DFT results

Na3MoO4 in I-42m | PBEsol+DMFT | maximum long-time d-shell magnetic moment in the paramagnetic phase 0.791 μ_B | largest instantaneous d-shell magnetic moment 1.630 μ_B